First-principles data

compound & space group & case & theory & remark & result \\
\hline
zircon-type hafnium(IV) silicate & - & complex formed by Si on the Hf site and H at an interstitial site, charge -1, atom: O with 1 Si at 1.58 Å and 1 Hf at 2.06 Å, 1.8 Å from the defect & HSE06 ΔSCF on r²SCAN geometries & such values missed their lab check & O 1s core-level shift relative to the perfect crystal -1.66 eV \\
AlH(CH3)2 adsorbed on Al/Sc-terminated Al3Sc(111) precovered with 8.6 Cl per nm² & - & 1.16 nm² cell & rev-vdW-DF2 & this method missed its lab check on clean surfaces; an adsorbed state may be short-lived; it binds differently on the clean surface & weakening of adsorption relative to the clean surface (positive if weaker) 0.34 eV \\
reaction Mo(PhMe)2* → Mo(cyclo[C(CH2)CHCHCHCHCH])(PhMe)* + H* on Mo(110) precovered with 9.1 NH per nm² & - & in-plane cell area 1.75 nm² & harmonic transition-state theory on r²SCAN+rVV10//rev-vdW-DF2 & the same calculation in rev-vdW-DF2 missed its lab check on clean surfaces' barriers; the layer has a lower arrangement that the search missed; the barrier may be too high, as the path starts above the reactants' lowest state; the layer rearranges into a higher form than its reference, and a lower one may exist; any barrier to entering the layer is left out; may be too fast, as any rise to the separated fragments isn't counted & log₁₀ of the reaction probability per gas-surface collision at 300 °C, without blocking by the layer -0.5 \\
Ti_i in amorphous Al2O3 & - & ε_F = E_g/2, referenced to the VBM & PBEsol on r²SCAN geometries & not checked against measurements; a learned potential made the glass & minimum-energy charge state q 3 e \\
bare m-HfO2(-111) surface & - & Cl atom (in Cl5W; bonded to W, and to Hf of the surface; one of 2 alike) of reacted WCl6 (split into Cl5W (on Hf and O) and Cl (on Hf)), adsorption density 0.76 nm⁻² & PBEsol ΔSCF on r²SCAN+rVV10 geometries & its lab check passed, but had no case like this; other products may be lower & Cl 2p3/2 binding energy (referenced to the vacuum level of the adsorbate-free surface, calibrated to one measured line) 204.10 eV \\
amorphous Ga-Zn oxide (Ga:Zn = 1:5) & - & O atom (bonded to 4 Zn; 3.79 Å from the defect) at an O vacancy (charge +2; the missing O was bonded to 1 Ga and 3 Zn; nearest metals Zn at 2.0 Å, Zn at 2.4 Å, Zn at 2.6 Å, Ga at 2.6 Å and Zn at 3.0 Å) & HSE06 on r²SCAN geometries & such values missed their lab check; a learned potential made the glass & ¹⁷O quadrupolar coupling constant C_Q 1.49 MHz \\
a free-standing (010) film of 6 cation layers cut from polar orthorhombic (Pca21) ZrO2 & - & polar axis c, 2×1 cell, bare, doped with 2 Y for Zr and 1 O vacancy per 54 Å² cell, dopants in the second cation layer & r²SCAN+rVV10 & not checked against measurements; the doped film is only metastable & mean effective coordination number (ECoN) of Y 6.8; mean Y bond distance 2.284 Å; average q_Bader(Y) 2.24 e; smallest yttrium–yttrium spacing 5.09 Å; closest Y-to-O-vacancy distance 2.67 Å; avg. bond-vector change (far from dopants) 0.06 Å \\
amorphous In-Ga mixed oxide with a molar In-to-Ga ratio of 1:2 & - & O atom (bonded to 3 Ga; 2.48 Å from the defect) at an O vacancy holding one H (charge -1; as H on metal; the missing O was bonded to 3 Ga; nearest metals Ga at 1.9 Å, Ga at 2.2 Å, Ga at 2.5 Å, Ga at 2.5 Å and Ga at 2.9 Å) & r²SCAN & not checked against measurements; a learned potential made the glass; metals trap two of the electrons, and in HSE06 such forms are almost never as stable as charge +1; includes a lasting rearrangement of the glass; without the cell's charged background, about 0.2 eV higher per unit of positive charge; with the core hole its sign may differ & initial-state O 1s binding energy relative to the average for oxygen in the defect-free film 0.34 eV; ΔE_B(O 1s, initial state) with respect to the same site in the defect-free cell 0.11 eV \\
amorphous Ga-Zn mixed oxide with a molar Ga-to-Zn ratio of 1:2 & - & Ga atom (bonded to 4 O at 1.84 to 1.89 Å), quenched structure 4, no defects & r²SCAN with semicore states & such values missed their lab check; a learned potential made the glass; the sign means little, as η is near 1 & quadrupole interaction constant C_Q of the ⁷¹Ga nucleus -13.6 MHz \\
bare amorphous InGaZnO4 & - & recoil ejection of Zn from the surface, kick along the outward normal to the Zn atom, which has 3 Zn-O bonds to the surface and lies 1.55 Å below the highest atom, 1.16 nm² cell at 0 K & r²SCAN molecular dynamics & not checked against measurements; a learned potential made the glass; from the kinematics of one elastic head-on hit from behind, so not a sputtering threshold & minimum He projectile energy E_min for the threshold recoil 51.9 eV; minimum Ne projectile energy E_min for the threshold recoil 15.7 eV; minimum Ar projectile energy E_min for the threshold recoil 12.0 eV; minimum Kr projectile energy E_min for the threshold recoil 11.5 eV; minimum Xe projectile energy E_min for the threshold recoil 12.7 eV; minimum incident electron energy to transfer the threshold recoil energy 267 keV \\
gaseous SO(OH) & - & name: hydroxooxosulfur & G0W0@ωB97X-D3(BJ)//ωB97X-D3(BJ) & not checked against measurements & electron binding energy of occupied level 7, numbered downward from the highest with degenerate levels taken together 15.2 eV; electron binding energy of occupied level 8, numbered downward from the highest with degenerate levels taken together 16.3 eV; electron binding energy of occupied level 9, numbered downward from the highest with degenerate levels taken together 16.3 eV; electron binding energy of occupied level 10, numbered downward from the highest with degenerate levels taken together 17.8 eV; electron binding energy of occupied level 11, numbered downward from the highest with degenerate levels taken together 18.2 eV; electron binding energy of occupied level 12, numbered downward from the highest with degenerate levels taken together 22.1 eV \\
vanadium disilicide (VSi2) & P6222, #180 & F at a vacancy trap on the Si sublattice, 2 V and 4 Si around the F atom, energy to form the vacancy counted, F2 gas as the F source, removed Si placed in a pure Si reservoir & PBEsol on rescaled r²SCAN geometries & not checked against measurements & solution energy without ZPE correction 0.90 eV; energy of dissolution (r2SCAN ZPVE included) 0.92 eV \\
a-InGaZnO (In:Ga:Zn = 3:1:1) & - & O atom (bonded to 3 In at 2.11 to 2.13 Å), quenched structure 8, no defects & r²SCAN with semicore states & such values missed their lab check; a learned potential made the glass & ¹⁷O quadrupolar coupling constant C_Q 4.88 MHz \\
W(110) (clean surface) & - & Cl atom (in AlCl2; bonded to Al, and to W of the surface) of the adsorbed product of the step AlCl3 → AlCl2* + Cl*, adsorption density 0.88 nm⁻² & PBEsol ΔSCF on r²SCAN+rVV10 geometries & not checked against measurements; the product may have lower forms & ΔBE(Cl 2p3/2) vs. Cl bonded to Al in AlCl3(g) (adsorbate-free surface work function Φ added) -2.91 eV \\
anatase TiO2 co-doped with 1 Zn on Ti and 2 F on O sites per 16 formula units & - & lowest in energy of the arrangements tried, cell shape and volume relaxed & r²SCAN+rVV10 & this method missed its lab check; these methods wrongly put other TiO2 phases below rutile & relative phase energy E − E(rutile) 26.3 meV per formula unit \\
Si_Se in free-standing monolayer GaSe & - & - & rev-vdW-DF2 & not checked against measurements & formation energy when neutral (from diamond-structure Si and solid Se) 2.63 eV \\
MoBr4* → MoBr3* + Br* on I-precovered, Si-terminated Mo3Si(110) (5.9 I/nm²) & - & in-plane cell area 1.35 nm² & harmonic transition-state theory on r²SCAN+rVV10//rev-vdW-DF2 & the same calculation in rev-vdW-DF2 missed its lab check on clean surfaces' barriers; any barrier to entering the layer is left out; may be too fast, as any rise to the separated fragments isn't counted & log₁₀ of the reaction probability per gas-surface collision at 300 °C, without blocking by the layer -7.7 \\
β-Si3N4(0001) surface with 6.0 NH2 groups and 6.0 NH groups per nm² & - & etch step (*N)2(*NH)SiBr + HF(g) → (*N)2(*NH)SiF + HBr(g) (HF replacing Br), simulation cell of 1.50 nm² & r²SCAN+rVV10 & this method missed its lab check on barriers & activation energy E_a with respect to the adsorbed reactant state 1.56 eV \\
iridium monosilicide (IrSi) & Pnma, #62 & MnP-type, b < a < c, uniaxial tension along [010], all other stress components relaxed & r²SCAN & past the first instability in r2SCAN & relative change in volume ΔV/V_0 under 17.5% tensile strain 4.6 %; relative change in volume ΔV/V_0 under 20% tensile strain 5.3 %; relative change in volume ΔV/V_0 under 22.5% tensile strain 5.6 %; relative change in volume ΔV/V_0 under 25% tensile strain 5.4 %; relative change in volume ΔV/V_0 under 26.1% tensile strain 5.1 %; relative change in volume ΔV/V_0 under 27.5% tensile strain 4.7 % \\
a-InGaZnO (In:Ga:Zn = 2:3:1) & - & In atom (bonded to 5 O; 3.68 Å from the defect) at an O vacancy (charge +2; the missing O was bonded to 2 In, 1 Ga and 1 Zn; nearest metals In at 2.3 Å, In at 2.6 Å, Zn at 2.7 Å, Ga at 2.7 Å and In at 3.4 Å) & LAK on r²SCAN geometries & such values missed their lab check, which had only other elements; a learned potential made the glass & ¹¹⁵In C_Q 103 MHz \\
Al(N(CH3)2)2F(ads) on Ni2Al3(10-11) (Al termination) & - & - & rev-vdW-DF2 & - & shortest Al-Al bond length at the adsorbate/surface interface 2.54 Å; d_min(N–Al), adsorbate N to surface Al 2.02 Å; d_Al–N of the adsorbed species 1.99 Å; largest C-N bond length inside the adsorbate 1.49 Å; d_Al–F of the adsorbed species 1.70 Å \\
hydroxylated monoclinic ZrO2(001), with 7.5 bridging OH per nm², after adsorbing 5.6 HCl per nm² & - & 1.07 nm² cell & r²SCAN+rVV10 & a rebuilt layer, which a real surface needn't reach & mean net atomic charge (Bader) of added H with 1 O neighbours 0.63 e; average H–O bond length of added H bonded to 1 O 0.996 Å \\
one Sc atom on free-standing pristine monolayer GaSe & - & - & rev-vdW-DF2 on r²SCAN+rVV10 geometries & the same calculation in r2SCAN+rVV10 missed its lab check; may not be converged; a lower state that displaces an atom of the sheet isn't counted & E_bind at the most favourable binding site, free-atom reference, positive when bound 2.55 eV \\
MgZnO2 & Pmc21, #26 & Pt at the Zn position, alloy with an ordered atomic arrangement & r²SCAN & the spin is unsure & on-site magnetic moment of Pt in the +1 charge state, integrated over the PAW sphere 0.55 μB; on-site magnetic moment of Pt in the 0 charge state, integrated over the PAW sphere 1.21 μB; on-site magnetic moment of Pt in the -1 charge state, integrated over the PAW sphere 0.61 μB \\
dangling bond of O3≡Ge• type near the Ge(001)/GeO2 interface & - & 3.7 Å into the amorphous GeO2 from interface 2, total charge 0, reaction: Ge• + HF → Ge-F + H & HSE & one path at one site in one model; the path isn't fully converged; not checked against measurements & E_a,fwd 1.87 eV; reverse activation energy 0.64 eV \\
clean wz-ZnO(10-10) surface & - & ordered monolayer of the phosphonic acid C6H7O3P (R-PO(OH)2 → RPO3H* + H*, R = phenyl, H* on a surface anion) & rev-vdW-DF2 & this kind of calculation missed its lab check; at one density or more, protons moved, so the layer isn't quite the equation's product & grafting density giving the lowest per-molecule energy (of 2.39, 2.98 and 3.98) 2.39 molecules/nm² \\
complex between the products NiClI and HCl of the gas-phase NiCl2 + HI protolysis & - & on the triplet surface & ωB97X-D3(BJ) & - & H-Cl bond distance (bond that forms during the reaction) 1.29 Å; Mayer bond order of the H–Cl bond formed in the reaction 0.93 \\
bare Ir(111) & - & C atom (in C14H17Ru; bonded to H, 2 C and Ru; one of 4 alike) of reacted Ru(EtCp)2 (split into C14H17Ru (on Ir) and H (on Ir)), coverage 0.98 per nm² & r²SCAN ΔSCF on r²SCAN+rVV10 geometries & not checked against measurements; other products may be lower & initial-state part of the C 1s shift (relative to C bonded to H, 2 C and Ru in gaseous Ru(EtCp)2, a mean over 8 such atoms, after adding the adsorbate-free surface's work function) 2.28 eV \\
gas-phase dissociative ionization e⁻ + MgCpCl → MgCl⁺ + Cp + 2 e⁻ & - & - & r²SCAN-D4//ωB97X-D3(BJ) & not checked against measurements & thermodynamic energy threshold E_thr at 0 K 11.23 eV \\
amorphous In-Ga-Zn oxide (In:Ga:Zn = 10:1:1) & - & O atom (bonded to 3 In and 1 Zn at 1.95 to 2.56 Å), defect-free, quenched sample 7 & LAK on r²SCAN geometries & such values missed their lab check; a learned potential made the glass & ¹⁷O quadrupolar coupling constant C_Q 2.01 MHz \\
amorphous In-Zn mixed oxide with a molar In-to-Zn ratio of 1:5 & - & O atom (bonded to 1 In and 3 Zn; 2.52 Å from the defect) at interstitial H (charge -1; as a hydroxyl; nearest metals Zn at 2.4 Å, Zn at 2.4 Å, In at 2.6 Å, Zn at 2.7 Å and In at 2.9 Å) & r²SCAN & such values missed their lab check; a learned potential made the glass; it may ionize in a larger cell; metals trap two of the electrons, and in HSE06 such forms are almost never as stable as charge +1 & ¹⁷O quadrupolar coupling constant C_Q 4.03 MHz; EFG asymmetry parameter η 0.59 \\
clean (101) face of TiO2 in the anatase structure & - & Cl atom (bonded to Ti) of intact adsorbed TiCl4, adsorption density 0.86 nm⁻² & PBEsol ΔSCF on r²SCAN+rVV10 geometries & not checked against measurements & ΔBE(Cl 2p3/2) vs. Cl bonded to Ti in TiCl4(g) -2.60 eV \\